Calculated properties

## CoSi(100) on BaSiO3(001)
r2SCAN+rVV10 results
shortest distance across: 2.04 Å
interface dipole: 2.60 eV

## ZrNi3(10-10) on YOF(0001)
r2SCAN+rVV10 results
shortest distance across: 2.19 Å
interface dipole: 0.81 eV

## TiAlN2(001) [rock salt (100)] on rhombohedral GeTe(11-20)
r2SCAN+rVV10 results
shortest distance across: 2.65 Å
interface dipole: -2.60 eV

## TaS2(0001) on Bi2Te3(0001)
r2SCAN+rVV10 results
shortest distance across: 3.42 Å
interface dipole: 0.75 eV

## Fm-3m KF(100) on Fd-3m ZnGa2O4(100)
r2SCAN+rVV10 results
shortest distance across: 1.89 Å

## P63/mmc RhTe(10-10) on F-43m GaAs(110)
r2SCAN+rVV10 results
shortest distance across: 2.49 Å
interface dipole: 0.24 eV

## Pd(100) on BaAgP(10-10)
r2SCAN+rVV10 results
shortest distance across: 2.18 Å
interface dipole: 1.63 eV

## Tc(10-10) on Y2SiO5(20-1)
r2SCAN+rVV10 results
shortest distance across: 2.02 Å
interface dipole: 1.60 eV

## Fe3Al(111) on SrIn2P2(0001)
r2SCAN+rVV10 results
shortest distance across: 2.45 Å
interface dipole: -0.32 eV

## Fm-3m CoSi2(111) on I-42d CuGaSe2(101)
r2SCAN+rVV10 results
shortest distance across: 2.32 Å
interface dipole: 0.42 eV

## tetragonal YSi2(101) on Ce2N2Se(01-11)
r2SCAN+rVV10 results
shortest distance across: 1.72 Å
interface dipole: 0.80 eV

## YCu5(0001) on InGaAs2(001) [zincblende (100)]
r2SCAN+rVV10 results
shortest distance across: 2.34 Å
interface dipole: -0.50 eV